Computed values

r²SCAN+U predicts that tetragonal Mn₄Ho₈Ba₅O₂₁ [I4/m] has a single-crystal elastic constant C11 of 224 GPa, a single-crystal elastic constant C12 of 76.8 GPa, a single-crystal elastic constant C13 of 68.0 GPa, a single-crystal elastic constant C33 of 282 GPa, a single-crystal elastic constant C44 of 48.7 GPa and a single-crystal elastic constant C66 of 56.6 GPa.

r²SCAN+rVV10 predicts that tetragonal RuCaB [P4/nmm] has a single-crystal elastic constant C11 of 147 GPa, a single-crystal elastic constant C12 of 51.7 GPa, a single-crystal elastic constant C13 of 8.6 GPa, a single-crystal elastic constant C33 of 47.2 GPa, a single-crystal elastic constant C44 of 11.2 GPa and a single-crystal elastic constant C66 of 77.5 GPa.

DFT (r2SCAN) gives tetragonal AlIr₅Sc₄ [P4/mmm] a single-crystal elastic constant C11 of 279 GPa, a single-crystal elastic constant C12 of 157 GPa, a single-crystal elastic constant C13 of 140 GPa, a single-crystal elastic constant C33 of 297 GPa, a single-crystal elastic constant C44 of 95.9 GPa and a single-crystal elastic constant C66 of 101 GPa.

DFT (r2SCAN) predicts that monoclinic PdNiCa₃ [P2₁/m] has a single-crystal elastic constant C44 of 25.3 GPa, a single-crystal elastic constant C55 of 16.2 GPa, a single-crystal elastic constant C66 of 23.7 GPa, a single-crystal elastic constant C15 of -2.7 GPa, a single-crystal elastic constant C25 of 6.0 GPa and a single-crystal elastic constant C35 of -8.4 GPa.

DFT (r2SCAN) predicts that PrPO4 [P21/c] has a single-crystal elastic constant C44 of 54.5 GPa, a single-crystal elastic constant C55 of 49.6 GPa, a single-crystal elastic constant C66 of 52.5 GPa, a single-crystal elastic constant C15 of -1.3 GPa, a single-crystal elastic constant C25 of -18.6 GPa and a single-crystal elastic constant C35 of -16.4 GPa.

r²SCAN+U gives orthorhombic vanadium(IV) oxide [Pnma] a single-crystal elastic constant C11 of 10.8 GPa, a single-crystal elastic constant C12 of -18.9 GPa, a single-crystal elastic constant C13 of -5.9 GPa, a single-crystal elastic constant C22 of 127 GPa, a single-crystal elastic constant C23 of 47.9 GPa and a single-crystal elastic constant C33 of 45.1 GPa.

DFT (r2SCAN) gives monoclinic VO₅Se [C2/c] a single-crystal elastic constant C46 of -9.3 GPa.

DFT (r2SCAN) gives tetragonal NiFeYSi₂ [I-4m2] a single-crystal elastic constant C11 of 230 GPa, a single-crystal elastic constant C12 of 68.5 GPa, a single-crystal elastic constant C13 of 85.6 GPa, a single-crystal elastic constant C33 of 217 GPa, a single-crystal elastic constant C44 of 96.5 GPa and a single-crystal elastic constant C66 of 73.6 GPa.